Computed values

DFT-r2SCAN predicts that orthorhombic C1 Nb3 Pd1 in Cmcm, orthorhombic has a shortest Nb–C bond length of 2.16 Å and a shortest Nb–Pd bond length of 2.75 Å.
r²SCAN+rVV10 predicts that monoclinic Ba2 Br8 Cs1 Y1 in P2/m, monoclinic has a shortest Y–Br bond length of 2.80 Å, a shortest Ba–Br bond length of 3.20 Å and a shortest Cs–Br bond length of 3.56 Å.
DFT-r2SCAN predicts that rhombohedral Ag1 Ba1 Zn2 in R-3m, rhombohedral has a shortest Ag–Zn bond length of 2.65 Å and a shortest Ba–Zn bond length of 3.34 Å.
r²SCAN+rVV10 predicts that orthorhombic CmTeI in Pmmn, orthorhombic has a nearest-neighbour distance d(Cm–I) of 3.09 Å and a nearest-neighbour distance d(Cm–Te) of 3.10 Å.
DFT-r2SCAN gives CaScPu2O8 in Pmmn a shortest Pu–O bond length of 1.91 Å, a shortest Sc–O bond length of 2.00 Å and a shortest Ca–O bond length of 2.26 Å.
DFT-r2SCAN gives ScZrPd2 in Cmcm a shortest Zr–Pd bond length of 2.70 Å and a shortest Sc–Pd bond length of 2.74 Å.
DFT-r2SCAN predicts that KLa(CO3)2 in C2/c has a shortest C–O bond length of 1.27 Å, a shortest La–O bond length of 2.42 Å and a shortest K–O bond length of 2.84 Å.
DFT-r2SCAN gives Y3Mg2RhIr2Zn in Amm2 a shortest Rh–Zn bond length of 2.61 Å, a shortest Mg–Rh bond length of 2.68 Å, a shortest Ir–Zn bond length of 2.77 Å, a shortest Y–Rh bond length of 2.88 Å and a shortest Y–Ir bond length of 2.93 Å.
DFT-r2SCAN predicts that monoclinic Ba4 In1 Rh1 in C2/c, monoclinic has a shortest Ba–Rh bond length of 3.08 Å and a shortest Ba–In bond length of 3.66 Å.
DFT-r2SCAN predicts that NaAl2O2(PO4) in C2/c has a shortest P–O bond length of 1.53 Å, a shortest Al–O bond length of 1.77 Å and a shortest Na–O bond length of 2.36 Å.
r²SCAN+U gives monoclinic Mn1 Na4 Ni3 O8 in C2/m, monoclinic a shortest Mn–O bond length of 1.91 Å, a shortest Ni–O bond length of 1.92 Å and a shortest Na–O bond length of 2.23 Å.
DFT-r2SCAN predicts that rhombohedral S1 Sc2 Y1 in R3m, rhombohedral has a shortest Sc–S bond length of 2.54 Å and a shortest Y–Sc bond length of 3.49 Å.